Q: What does HSE06 give for substitutional C on the O site (CO) in MgO (magnesia) (Fm$\bar{3}$m, No. 225) (Δμ$_{i}$ = 0 for all elements, relative to the elemental phases) (remark: not checked against measurements)?
A: The formation energy (E$_{F}$ = E$_{g}$/2) is 10.01 eV, the equilibrium charge state for a mid-gap Fermi level is 0.00 e, the formation energy at the VBM for charge state +4 is 2.17 eV, the formation energy at the VBM for charge state +1 is 7.56 eV, the formation energy at the VBM for charge state 0 is 10.01 eV and the formation energy at the VBM for charge state -1 is 13.73 eV.

Task: estimate the r2SCAN+rVV10//rev-vdW-DF2 result for SiHCH$_{3}$* dissociation to CH$_{3}$* + SiH* on Mo$_{3}$Si(110)-Si (remark: not checked against measurements).
Answer: reaction energy for separately adsorbed reactants and products 0.38 eV

Q: What does r2SCAN-D4/SMD//B3LYP-D4 with no outer waters give for the aqueous half-reaction [WO2Cl2(H2O)2] + H⁺ + e⁻ ⇌ [WOCl2(OH)(H2O)2] (remark: the same calculation in ωB97M-V/SMD missed its lab check; the method's mean absolute error on like measurements is 0.26 V)?
A: The E° vs SHE is -0.32 V.

Task: estimate the r2SCAN+rVV10 result for the reaction Ge (adatom) + Si (top layer) → Ge (top layer) + Si (adatom) (an adatom's exchange into the top layer) on clean Si(001)-(2×1) (slab model with a 2.36 nm² lateral cell) (remark: a bare dimer is flat rather than buckled in some state; a structure isn't fully relaxed; its electronic state is in doubt).
Answer: zero-point energy correction to the activation energy -0.02 eV

Task: estimate the transition-state theory on HSE06-D3(BJ)//r2SCAN+rVV10 result for tricarbonyl(trimethylenemethane)ruthenium adsorbed on a full inhibitor layer of methanesulfonic acid (bound by MeSO3H + NH2* → CH3SO3* + NH3; 3.4 per nm²), less one molecule per cell, on a-Si$_{3}$N$_{4}$ with 4.3 NH$_{2}$/nm² and 4.3 NH/nm² (at a gas pressure of 10 Pa, in a 1.16 nm² simulation cell) (remark: not checked against measurements; one patch of a glass that a learned potential made; the slab has a lower form; with estimated vibrations).
Answer: lg θ$_{eq}$ for molecular adsorption at 250 °C, with no reactions considered -7.6

Task: estimate the ωB97M-V/SMD//B3LYP-D4 result for HF-promoted aqueous Si–F hydrolysis in Si(SiH$_{3}$)$_{3}$–F (a model cluster for Si after halogen etching) (3 additional explicit water molecules, 1 M etchant, associative mechanism) (remark: this method missed its lab check).
Answer: Gibbs free energy of association of the separated reactants into the reactant complex at 25 °C 26.3 kJ/mol, free energy of the adduct intermediate relative to the isolated reactants at 25 °C 44.1 kJ/mol, G(TS2) − G(separated reactants) for Si–F bond breaking with H transfer at 25 °C 68.3 kJ/mol and relative free energy of the product complex (PC) at 25 °C, with the sum of the isolated reactants set to zero 47.5 kJ/mol

Task: estimate the r2SCAN+rVV10 result for one HF molecule in hydrogenated amorphous SiCN with 39 atomic percent hydrogen (simulated as Si$_{36}$N$_{22}$C$_{28}$H$_{54}$) (transition state at a single cell's bottleneck: centre to nearest atom of the empty glass 1.35 Å, shortest guest–glass separation H···N 1.97 Å) (remark: the glass is a bond-switching model; for the intact gas, which may also react with the glass; what the saddle joins is unconfirmed; the barrier is only a lower bound for its path; a lower path may be missing).
Answer: sum of the net Bader charges of the molecule's atoms -0.07 e, guest molecule bond length 0.952 Å, maximum host-atom displacement 1.74 Å and strain energy E$_{strain}$ of the host glass 0.58 eV

Task: estimate the PBEsol result for the band of the symmetric N-H stretch of weakly hydrogen-bonded NH2 bonded to Si (one mode per cell) at the reacting site after the step N-H* + SiMe3(NMe2) → N-SiMe3* + HNMe2 on Si(100)-(2×1), with one NH2 and one H on each dimer, and every NH2 on the same side of the row (1.2 nm² cell) (remark: the product may have lower forms).
Answer: average length of the stretching bonds 1.024 Å

Task: estimate the PBE0-D3(BJ)//ωB97X-D3(BJ) result for the product complex (PC) for the ligand exchange SnCl$_{2}$(g) + Al(CH$_{3}$)$_{3}$(g) → Sn(CH$_{3}$)Cl(g) + Al(CH$_{3}$)$_{2}$Cl(g) (in the singlet electronic state) (remark: not checked against measurements).
Answer: H − H(separated reactants) at 298 K -141.3 kJ/mol

Task: estimate the HSE06 result for an As dangling bond (backed by two Ga and one As) with added H near the interface of Al2O3 on As-terminated GaAs(001) (in GaAs, 1.2 Å from the lower As-terminated GaAs(001)/Al$_{2}$O$_{3}$ interface (no. 2)) (remark: one site in one model; shallow levels aren't counted; a lower structure may be missing).
Answer: stable charge state across the GaAs band gap 0.00 e

Task: estimate the PBEsol on HSE06 geometries result for substitutional N on the O site (NO) in hexagonal germanium oxide (charge +1, spin 1, about C1 symmetry, nucleus: Ge with 3 O at 1.71 to 1.72 Å and 1 N at 1.95 Å, 1.95 Å from the atom with the most spin) (remark: a lower, rearranged state exists; the isotropic part lacks core polarization).
Answer: a$_{iso}$(⁷³Ge) 8.00 MHz and b(⁷³Ge) (hyperfine tensor with A∥ = a + 2b) 0.23 MHz

Q: What does r2SCAN + Boltzmann transport with a constant relaxation time give for TiRuSi (Pnma) (r2SCAN structure, axes b < a < c) (remark: this method missed its lab check on Hall coefficients for a constant mean free path; the mean Hall coefficient's sign depends on the scattering that is assumed)?
A: The ordinary Hall coefficient for B ∥ a and ω$_{cτ}$ ≪ 1 at 295 K (R$_{H}$ < 0 for electrons) is 19.4 ×10⁻¹⁰ m³/C, the ordinary R$_{H}$ (B ∥ b, B → 0, 295 K) is -9.90 ×10⁻¹⁰ m³/C, the ordinary Hall resistivity per unit field ρ$_{H}$/B at 295 K for weak B along c (negative for electron-like conduction) is -4.42 ×10⁻¹⁰ m³/C and the ordinary R$_{H}$ at 295 K (low-field limit, directional average, negative if electron-like) is 1.70 ×10⁻¹⁰ m³/C.

Task: estimate the ωB97M-V/C-PCM//B3LYP-D4 result for the aqueous cleavage of the Ge-S bond of Ge(OH)3-SGeH3 (a cluster model of sulfur-passivated germanium) by HF (3 additional explicit water molecules, 1 M etchant, associative mechanism) (remark: this method missed its lab check).
Answer: Gibbs free energy of association of the separated reactants into the reactant complex at 25 °C 34.8 kJ/mol, Gibbs free energy of the first transition state (Ge-F bond formation) relative to the separated reactants at 25 °C 71.7 kJ/mol, free energy of the adduct intermediate relative to the isolated reactants at 25 °C 7.8 kJ/mol, G$_{rel}$ of the second TS (Ge–S bond rupture with 2 H transfers, 25 °C, isolated reactants = 0) 72.1 kJ/mol and relative free energy of the product complex (PC) at 25 °C, with the sum of the isolated reactants set to zero 34.1 kJ/mol

Task: estimate the rev-vdW-DF2//r2SCAN+rVV10 result for the MoF$_{6}$ adsorption complex on an isolated two-dimensional MoS$_{2}$ single layer (molecular adsorbate, areal density 0.72 nm⁻²) (remark: not checked against measurements; the gap nearly closes, so it's sensitive to the cell and method).
Answer: adsorption energy (negative if bound) -0.28 eV

Q: What does RPBE//rev-vdW-DF2 give for the reaction CH3C(CH)NH2* → CH3C(C)NH2* + H* on Rh(111)?
A: The activation energy from the adsorbed reactant is 0.45 eV.

Q: What does r2SCAN+rVV10 give for a Sn monomer on Ag(111)?
A: The d(ad–Ag), shortest, most stable site is 2.74 Å, the adatom z coordinate at its ground-state site, with the clean surface's topmost atom at z = 0 is 2.13 Å, the Bader charge in the ground-state adsorption site is 0.33 e, the abs(m$_{s}$) of the adatom from Hirshfeld partitioning, lowest-energy adsorption site is 0.00 μ_B and the energy of the hcp hollow relative to the fcc hollow is 0.046 eV.

Q: What does harmonic transition-state theory on rev-vdW-DF2 give for decomposition of adsorbed Zn(C$_{2}$H$_{5}$)Cl to adsorbed ZnCl and adsorbed C$_{2}$H$_{5}$ on the Co(0001) surface (remark: this method missed its lab check on barriers; only an estimate, as no saddle converged; a reactant or product has no intact minimum)?
A: The log10 of the site-normalized backward rate constant in s⁻¹ at unit coverages, 300 °C is 5.4.

Task: estimate the LDA on r2SCAN+rVV10 geometries result for a wurtzite-phase Al$_{0.67}$Sc$_{0.33}$N (0001) layer between two grounded N-terminated HfN (111) contacts (8 cation layers thick, ordered alloy with minority cations in zigzag chains, rock-salt HfN strained to match the film, abrupt interfaces, single domain) (remark: not checked against measurements; an electrode reconstructed).
Answer: out-of-plane E-field in the film (negative if depolarizing) -4.1 MV/cm

Q: What does rev-vdW-DF2 give for RuO2 adsorbed on Ru/Si-terminated CsCl-type RuSi(110) (remark: this method missed its lab check; the surface itself rearranges)?
A: The adsorption energy E$_{ads}$ (negative = bound) is -4.96 eV and the E$_{f}$ [reference phases: Ru(s), H$_{2}$O(g), H$_{2}$(g)] is 1.07 eV.

Q: What does ωB97M-V//ωB97X-D3(BJ) give for the splitting of a free WF$_{3}$(OH) molecule into neutral WF$_{2}$(OH) and F fragments (remark: not checked against measurements; a ground state's spin is unsure)?
A: The BDE at 0 K is 5.57 eV.

Q: What does harmonic transition-state theory on r2SCAN+rVV10//rev-vdW-DF2 give for the surface reaction Rh(CH$_{3}$CH(CH$_{2}$)CH$_{3}$)(ads) → Rh(ads) + CH$_{3}$CH(CH$_{2}$)CH$_{3}$(ads) on RhAl(110), Al/Rh-terminated (remark: the same calculation in rev-vdW-DF2 missed its lab check on barriers)?
A: The log₁₀ of the forward rate constant k$_{f}$ (s⁻¹) at 200 °C is 2.7, the log₁₀ of the forward rate constant k$_{f}$ (s⁻¹) at 300 °C is 4.4, the log₁₀ of the forward rate constant k$_{f}$ (s⁻¹) at 400 °C is 5.6 and the log10 of the site-normalized backward rate constant in s⁻¹ at unit coverages, 300 °C is 9.2.

Q: What does r²SCAN give for antipolar orthorhombic (Pbca) Hf0.5Zr0.5O2 with Sc on 6.25% of the cation sites and compensating vacancies on 1.56% of the O sites (clamped to the polar phase's (111) plane at 0% biaxial strain, in its own lowest orientation, one quasi-random Hf15Zr15Sc2O63 cell) (remark: not checked against measurements)?
A: The smallest of the three pseudocubic lattice parameters is 5.030 Å, the second-longest pseudocubic lattice parameter is 5.100 Å and the largest of the three pseudocubic cell lengths is 5.242 Å.

Task: estimate the r2SCAN ΔSCF result for an O atom (of a hydroxyl; neighbours Zn at 1.91 Å (which has 5 O), Ga at 2.02 Å (5 O); H at 0.967 Å; 0.97 Å from the defect) at interstitial H (charge -1; as a hydroxyl; nearest metals Zn at 2.3 Å, Ga at 2.4 Å, Zn at 2.9 Å, In at 2.9 Å and Ga at 3.0 Å) in amorphous multicomponent oxide with In, Ga and Zn cations in a mole ratio of 1:2:1 (remark: a learned potential made the glass; metals trap two of the electrons, and in HSE06 such forms are almost never as stable as charge +1; includes a lasting rearrangement of the glass; without the cell's charged background, about 0.2 eV higher per unit of positive charge).
Answer: oxygen 1s core-level binding energy minus its mean value in the film without defects 1.09 eV

Q: What does r2SCAN+rVV10 give for the band of the bend of OH bonded to Si (mixed with the Si-O stretch of OH bonded to Si; motion of the slab's own bonds; the higher in wavenumber of 2 such; one mode per cell) at the reacting site before the step O-H* + Si2Cl6 → O-Si(SiCl3)Cl2* + HCl (SiCl3 = trichlorosilyl) on amorphous SiO$_{2}$ surface model (OH coverage = 4.1 nm⁻²) (computational cell 1.5 nm² in area) (remark: such values missed their lab check in r2SCAN+rVV10; one small patch, and a learned potential made the glass; less sure, as it couples to atoms that were held)?
A: The harmonic vibrational frequency is 868 cm-1.